Compound	Symmetry	System	Functional	Volume [Å³/atom]
NiCoMo$_2$Si$_2$	R-3m, rhombohedral	+1.5% uniaxial strain along [11-20]	DFT-PBEsol	14